Calculated properties

At the r2SCAN+rVV10 level, ThP2S6 (P4_2/m) shows a magnetic moment of 0.00 μB/atom.

At the a calculation of effective masses (r2SCAN on HSE06's structure, without spin-orbit coupling) level, CuScS2 (P3m1) shows a hole mass in the lightest direction of 0.78 mₑ, a hole mass in the heaviest direction of 1.20 mₑ, a holes' distance to the next band at their edge of 0.00 eV, an electrons' least distance to the next band, among the states near their edge of 1.44 eV and a holes' least distance to the next band, among the states near their edge of 0.00 eV.